Simulation summary

GGA-PBEsol run on Na6O2BrI (P4/mmm) (remark: doubtful: it includes the strain energy of another functional's geometry) finished: ΔHf = -1.4 eV/atom